DFT results

| crystal | space group | system | functional | remark | result |
|---|---|---|---|---|---|
| gas-phase reaction Al(CH3CH(CH2)CH3)2Cl → Al(CH3CH(CH2)CH3)(CH3CHCH2)Cl + CH3 | - | - | r²SCAN+rVV10//PBE0-D3(BJ) | not checked against measurements | reaction enthalpy at 298 K 285.6 kJ mol⁻¹ |
| PSG with a cation fraction P/(P + Si) of 1/9 (model Si32P4O74) | - | reaction Si-O + NH3 → Si-NH2 + H-O of one molecule with one Si-O bond, at one 1.63 Å bond picked for a low transition state and for a low product, with the attacked Si bonded to 4 O, and the leaving O to 1 P and 1 Si at an angle of 155° to the bond | r²SCAN+rVV10 | the glass is a bond-switching model | zero-point vibrational energy correction for the pre-reactive complex with respect to the separated molecule and glass 0.15 eV; zero-point contribution to the energy of reaction (referenced to the isolated molecule and pristine glass) 0.07 eV |
| gas-phase reaction WBr5 → WBr4 + Br | - | - | optB88-vdW//PBE0-D3(BJ) | not checked against measurements; spin-orbit coupling is treated only roughly | reaction enthalpy at 298 K 228.3 kJ mol⁻¹ |
| NH3 adsorbed on Ir(211) | - | - | detailed balance with unit sticking on optB88-vdW//rev-vdW-DF2 | the same calculation in rev-vdW-DF2 missed its lab check on binding energies | base-10 logarithm of the desorption rate constant in s⁻¹ at 200 °C 1.3; base-10 logarithm of the desorption rate constant in s⁻¹ at 300 °C 3.7; base-10 logarithm of the desorption rate constant in s⁻¹ at 400 °C 5.4 |
| SiH4 on the (111) surface of rhodium precovered with 4.0 chlorine atoms per nm² | - | 1.01 nm² cell | rev-vdW-DF2 | this method missed its lab check on clean surfaces; an adsorbed state may be short-lived; it may split as it lands | adsorbate binding energy (negative = attractive) -0.48 eV |
| Mo2N (dimolybdenum nitride) | I41/amd, no. 141 | randomly distributed N vacancies, 6.2 per 100 lattice sites, or 19% of the N sites | r²SCAN on PBEsol geometries | the perfect host distorts too; even the perfect host changes shape in PBEsol, so it may not keep this structure | approx. Mo share of PDOS(EF) 97 %; approx. N share of PDOS(EF) 3 % |
| amorphous InGaZnO4 | - | Ga atom (bonded to 4 O; 3.61 Å from the defect) at an O vacancy (charge 0; the missing O was bonded to 2 In, 1 Ga and 1 Zn; nearest metals In at 1.9 Å, Zn at 2.0 Å, Ga at 2.0 Å, In at 2.1 Å and Zn at 3.3 Å) | DFT (r2SCAN) | such values missed their lab check; a learned potential made the glass | ⁷¹Ga C_Q 14.4 MHz; electric-field-gradient (EFG) asymmetry η 0.82 |
| 4H-silicon carbide | - | H–As complex (H_i–As_Si), 4H polytype, charge +1, spin 1/2, on the quasi-cubic site of Si, about Cs symmetry, nucleus: Si with 4 C at 1.87 to 1.88 Å and 1 H at 2.10 Å, 3.23 Å from the atom with the most spin, mean of 2 alike | PBEsol on HSE06 geometries | this charge is never the stable one; the isotropic part lacks core polarization | isotropic hyperfine constant a(²⁹Si) -34.0 MHz; ²⁹Si dipolar hyperfine coupling T (A∥ = a_iso + 2T) -1.14 MHz |
| GaAs (F-43m) at 6.25% Si occupancy of the As site (1.4×10²¹ Si atoms per cm³) | - | periodic array of neutral dopants, at the undoped r2SCAN lattice, no spin-orbit coupling | HSE06 on r²SCAN geometries | not checked against measurements | energy of the L-point electron valley measured from the conduction-band edge, without doping 0.414 eV; doping-induced change in the conduction valley offset EL − Ec -0.080 eV |
| Rh2Si | Pnma, no. 62 | r2SCAN structure, axes b < a < c | r²SCAN + Boltzmann transport with a constant relaxation time | this method missed its lab check on Hall coefficients for a constant mean free path | ordinary low-field Hall coefficient RH for B ∥ a at 295 K (negative for electrons) 0.667 ×10⁻¹⁰ m³/C; low-field ordinary Hall constant at 295 K for a field applied along the b direction (positive if hole-like) -2.64 ×10⁻¹⁰ m³/C; low-field ordinary Hall coefficient RH at 295 K for B ∥ c -2.97 ×10⁻¹⁰ m³/C; 295 K ordinary Hall coeff. (low field, avg. over directions, − for electrons, + for holes) -1.65 ×10⁻¹⁰ m³/C |
| amorphous In-Ga-Zn-O (In:Ga:Zn = 2:1:2) | - | Zn atom (bonded to 3 O; to 4 O without the defect; 1.71 Å from the defect) at an O vacancy (charge 0; the missing O was bonded to 2 In and 2 Zn; nearest metals Zn at 1.6 Å, Zn at 1.7 Å, In at 1.9 Å, In at 2.6 Å and Ga at 3.4 Å) | HSE06 on r²SCAN geometries | such values missed their lab check; a learned potential made the glass | QCC C_Q for Zn-67 19.0 MHz |
| Ti (titanium) | P63/mmc, no. 194 | migration of the Ti vacancy, self-diffusion | DFT (r2SCAN) | - | ground-state relaxation volume -6.4 Å^3; relaxation volume at the saddle point -7.0 Å^3 |
| gaseous SnCl3 | - | name: tin trichloride | ωB97M-V//ωB97X-D3(BJ) | - | Cl 3p contribution to the hole orbital after ionisation without geometry relaxation 44 %; Sn 5s contribution to the hole orbital after ionisation without geometry relaxation 28 %; Sn 5p contribution to the hole orbital after ionisation without geometry relaxation 24 %; rms radius of the orbital vacated by ionization without geometry relaxation 2.1 Å |
| gaseous AlMeCl2 | - | name: dichloro(methyl)aluminium | binary-encounter-Bethe (BEB) theory on Hartree-Fock orbitals with an ωB97M-V threshold | not checked against measurements | 12 eV total electron ionisation (EI) cross-section 0.0880 Å²; 15 eV total electron ionisation (EI) cross-section 1.21 Å²; 20 eV total electron ionisation (EI) cross-section 4.21 Å²; 30 eV total electron ionisation (EI) cross-section 8.11 Å²; 50 eV total electron ionisation (EI) cross-section 11.1 Å²; 70 eV total electron ionisation (EI) cross-section 11.6 Å² |
| SiH3 on Ru(0001) precovered with 0.25 ML O in hcp sites, (2×2) cell | - | coverage 0.99 per nm², intact | RPBE | at best metastable, as a reacted form is lower in r2SCAN+rVV10 | min. d(Si–Ru), adsorbate Si to surface Ru 2.47 Å |
| clean Co(0001) | - | reaction aniline → NHPh* + H* (by N-H scission), 0.84 nm² cell | optB88-vdW//r²SCAN+rVV10 | r2SCAN+rVV10 missed its lab check on barriers | ΔE‡ (from the adsorbed state) 0.85 eV; ΔETS (vs. separated reactants) -0.77 eV |